Calculations on Lu$_{3}$TaO$_{7}$ (#20) with r²SCAN shifted to the HSE06 gap yield a direct absorption onset at α = 1 μm⁻¹ of 5.33 eV, a calculated absorption onset energy minus bandgap of 0.29 eV, a direct absorption onset at α = 10 μm⁻¹ of 5.97 eV, a direct absorption coefficient at 589 nm of 0.00 per μm and an ideal solar cell efficiency for a 0.5 μm thick absorber with direct absorption only of 0.0 %. With r²SCAN shifted to the HSE06 gap, we obtain for BaLaSi$_{4}$N$_{7}$ (#186) a direct absorption onset at α = 1 μm⁻¹ of 4.62 eV, a calculated absorption onset energy minus bandgap of 0.90 eV, a direct absorption onset at α = 10 μm⁻¹ of 5.06 eV, a direct absorption coefficient at 589 nm of 0.00 per μm and an ideal solar cell efficiency for a 0.5 μm thick absorber with direct absorption only of 0.0 %. Calculations on K3Ta(O2)4 (I-42m) with r²SCAN shifted to the HSE06 gap yield a direct absorption onset at α = 1 μm⁻¹ of 5.79 eV, a calculated absorption onset energy minus bandgap of 0.33 eV, a direct absorption onset at α = 10 μm⁻¹ of 6.00 eV, a direct absorption coefficient at 589 nm of 0.00 per μm and an ideal solar cell efficiency for a 0.5 μm thick absorber with direct absorption only of 0.0 %. With r²SCAN+rVV10 shifted to the HSE06 gap, we obtain for Si$_{2}$NCl$_{5}$ (#14) a direct absorption onset at α = 1 μm⁻¹ of 7.17 eV, a calculated absorption onset energy minus bandgap of 0.42 eV, a direct absorption onset at α = 10 μm⁻¹ of 7.44 eV, a direct absorption coefficient at 589 nm of 0.00 per μm and an ideal solar cell efficiency for a 0.5 μm thick absorber with direct absorption only of 0.0 %. Calculations on NaNpSn$_{2}$Cl$_{8}$ (#2) with r²SCAN+rVV10 shifted to the HSE06 gap yield a direct absorption onset at α = 1 μm⁻¹ of 3.69 eV, a calculated absorption onset energy minus bandgap of 0.48 eV, a direct absorption onset at α = 10 μm⁻¹ of 5.37 eV, a direct absorption coefficient at 589 nm of 0.00 per μm and an ideal solar cell efficiency for a 0.5 μm thick absorber with direct absorption only of 0.8 %. Calculations on RbK2GaI4 (P2/m) with r²SCAN+rVV10 shifted to the HSE06 gap yield a direct absorption onset at α = 1 μm⁻¹ of 4.01 eV, a calculated absorption onset energy minus bandgap of 0.10 eV, a direct absorption onset at α = 10 μm⁻¹ of 4.37 eV, a direct absorption coefficient at 589 nm of 0.00 per μm and an ideal solar cell efficiency for a 0.5 μm thick absorber with direct absorption only of 0.0 %. Calculations on RbKSnO$_{3}$ (#15) with r²SCAN shifted to the HSE06 gap yield a direct absorption onset at α = 1 μm⁻¹ of 4.02 eV, a calculated absorption onset energy minus bandgap of 0.18 eV, a direct absorption onset at α = 10 μm⁻¹ of 4.92 eV, a direct absorption coefficient at 589 nm of 0.00 per μm and an ideal solar cell efficiency for a 0.5 μm thick absorber with direct absorption only of 0.1 %. With r²SCAN+rVV10 shifted to the HSE06 gap, we obtain for C$_{12}$H$_{10}$CoN$_{2}$O$_{6}$ (#15) a direct absorption onset at α = 1 μm⁻¹ of 3.32 eV, a calculated absorption onset energy minus bandgap of 0.02 eV, a direct absorption onset at α = 10 μm⁻¹ of 3.37 eV, a direct absorption coefficient at 589 nm of 0.00 per μm and an ideal solar cell efficiency for a 0.5 μm thick absorber with direct absorption only of 1.9 %. Calculations on C$_{13}$H$_{16}$O$_{3}$ (#4) with r²SCAN+rVV10 shifted to the HSE06 gap yield a direct absorption onset at α = 1 μm⁻¹ of 5.50 eV, a calculated absorption onset energy minus bandgap of 0.00 eV, a direct absorption onset at α = 10 μm⁻¹ of 5.66 eV, a direct absorption coefficient at 589 nm of 0.00 per μm and an ideal solar cell efficiency for a 0.5 μm thick absorber with direct absorption only of 0.0 %. With r²SCAN shifted to the HSE06 gap, we obtain for Sr$_{3}$ZrF$_{10}$ (#63) a direct absorption onset at α = 1 μm⁻¹ of 8.33 eV, a calculated absorption onset energy minus bandgap of 0.11 eV, a direct absorption onset at α = 10 μm⁻¹ of 9.61 eV, a direct absorption coefficient at 589 nm of 0.00 per μm and an ideal solar cell efficiency for a 0.5 μm thick absorber with direct absorption only of 0.0 %. With r²SCAN+U shifted to the HSE06 gap, we obtain for U$_{3}$O$_{8}$ (#40) a direct absorption onset at α = 1 μm⁻¹ of 2.88 eV, a calculated absorption onset energy minus bandgap of 0.02 eV, a direct absorption onset at α = 10 μm⁻¹ of 4.23 eV, a direct absorption coefficient at 589 nm of 0.00 per μm and an ideal solar cell efficiency for a 0.5 μm thick absorber with direct absorption only of 3.6 %. With r²SCAN+rVV10 shifted to the HSE06 gap, we obtain for C$_{8}$H$_{18}$MnN$_{16}$O$_{6}$ (#2) a direct absorption onset at α = 1 μm⁻¹ of 3.32 eV, a calculated absorption onset energy minus bandgap of 0.08 eV, a direct absorption onset at α = 10 μm⁻¹ of 4.59 eV, a direct absorption coefficient at 589 nm of 0.00 per μm and an ideal solar cell efficiency for a 0.5 μm thick absorber with direct absorption only of 0.9 %. Calculations on SrPmAl$_{3}$O$_{7}$ (#35) with r²SCAN shifted to the HSE06 gap (remark: 4f levels left out) yield a direct absorption onset at α = 1 μm⁻¹ of 6.26 eV, a calculated absorption onset energy minus bandgap of 0.30 eV, a direct absorption onset at α = 10 μm⁻¹ of 7.04 eV, a direct absorption coefficient at 589 nm of 0.00 per μm and an ideal solar cell efficiency for a 0.5 μm thick absorber with direct absorption only of 0.0 %. Calculations on CdZrWO$_{6}$ (#102) with r²SCAN shifted to the HSE06 gap yield a direct absorption onset at α = 1 μm⁻¹ of 4.11 eV, a calculated absorption onset energy minus bandgap of 0.35 eV, a direct absorption onset at α = 10 μm⁻¹ of 4.21 eV, a direct absorption coefficient at 589 nm of 0.00 per μm and an ideal solar cell efficiency for a 0.5 μm thick absorber with direct absorption only of 0.0 %. Calculations on C$_{2}$H$_{7}$N$_{11}$ (#2) with r²SCAN+rVV10 shifted to the HSE06 gap yield a direct absorption onset at α = 1 μm⁻¹ of 4.90 eV, a calculated absorption onset energy minus bandgap of 0.16 eV, a direct absorption onset at α = 10 μm⁻¹ of 5.44 eV, a direct absorption coefficient at 589 nm of 0.00 per μm and an ideal solar cell efficiency for a 0.5 μm thick absorber with direct absorption only of 0.0 %. Calculations on RbK₂ScV₂O₈ (P3̄m1) with r²SCAN shifted to the HSE06 gap yield a direct absorption onset at α = 1 μm⁻¹ of 4.84 eV, a calculated absorption onset energy minus bandgap of 0.12 eV, a direct absorption onset at α = 10 μm⁻¹ of 5.19 eV, a direct absorption coefficient at 589 nm of 0.00 per μm and an ideal solar cell efficiency for a 0.5 μm thick absorber with direct absorption only of 0.0 %. With r²SCAN+rVV10 shifted to the HSE06 gap, we obtain for C$_{7}$H$_{7}$NO$_{3}$ (#2) a direct absorption onset at α = 1 μm⁻¹ of 3.46 eV, a calculated absorption onset energy minus bandgap of 0.04 eV, a direct absorption onset at α = 10 μm⁻¹ of 3.57 eV, a direct absorption coefficient at 589 nm of 0.00 per μm and an ideal solar cell efficiency for a 0.5 μm thick absorber with direct absorption only of 1.4 %. With r²SCAN shifted to the HSE06 gap, we obtain for Nd$_{2}$W$_{2}$O$_{9}$ (#14) (remark: 4f levels left out) a direct absorption onset at α = 1 μm⁻¹ of 4.80 eV, a calculated absorption onset energy minus bandgap of 0.00 eV, a direct absorption onset at α = 10 μm⁻¹ of 4.83 eV, a direct absorption coefficient at 589 nm of 0.00 per μm and an ideal solar cell efficiency for a 0.5 μm thick absorber with direct absorption only of 0.0 %. With r²SCAN shifted to the HSE06 gap, we obtain for Cs2KNpO4 (P2/m) a direct absorption onset at α = 1 μm⁻¹ of 2.96 eV, a calculated absorption onset energy minus bandgap of 0.04 eV, a direct absorption onset at α = 10 μm⁻¹ of 3.00 eV, a direct absorption coefficient at 589 nm of 0.00 per μm and an ideal solar cell efficiency for a 0.5 μm thick absorber with direct absorption only of 4.9 %. Calculations on Mg$_{4}$MnO$_{5}$ (#12) with r²SCAN+U shifted to the HSE06 gap yield a direct absorption onset at α = 1 μm⁻¹ of 5.26 eV, a calculated absorption onset energy minus bandgap of 1.15 eV, a direct absorption onset at α = 10 μm⁻¹ of 5.68 eV, a direct absorption coefficient at 589 nm of 0.00 per μm and an ideal solar cell efficiency for a 0.5 μm thick absorber with direct absorption only of 0.0 %. With r²SCAN shifted to the HSE06 gap, we obtain for β-LaSc$_{3}$(BO$_{3}$)$_{4}$ a direct absorption onset at α = 1 μm⁻¹ of 6.00 eV, a calculated absorption onset energy minus bandgap of 0.09 eV, a direct absorption onset at α = 10 μm⁻¹ of 6.25 eV, a direct absorption coefficient at 589 nm of 0.00 per μm and an ideal solar cell efficiency for a 0.5 μm thick absorber with direct absorption only of 0.0 %. With r²SCAN+U shifted to the HSE06 gap, we obtain for FeCrF$_{5}$ (#2) a direct absorption onset at α = 1 μm⁻¹ of 3.86 eV, a calculated absorption onset energy minus bandgap of 0.51 eV, a direct absorption onset at α = 10 μm⁻¹ of 5.77 eV, a direct absorption coefficient at 589 nm of 0.00 per μm and an ideal solar cell efficiency for a 0.5 μm thick absorber with direct absorption only of 0.5 %. Calculations on CsTl2GaF6 (R-3m) with r²SCAN shifted to the HSE06 gap yield a direct absorption onset at α = 1 μm⁻¹ of 5.79 eV, a calculated absorption onset energy minus bandgap of 0.03 eV, a direct absorption onset at α = 10 μm⁻¹ of 5.92 eV, a direct absorption coefficient at 589 nm of 0.00 per μm and an ideal solar cell efficiency for a 0.5 μm thick absorber with direct absorption only of 0.0 %. Calculations on AcUZrO$_{6}$ (#163) with r²SCAN+U shifted to the HSE06 gap yield a direct absorption onset at α = 1 μm⁻¹ of 3.97 eV, a calculated absorption onset energy minus bandgap of 0.16 eV, a direct absorption onset at α = 10 μm⁻¹ of 5.63 eV, a direct absorption coefficient at 589 nm of 0.00 per μm and an ideal solar cell efficiency for a 0.5 μm thick absorber with direct absorption only of 0.1 %.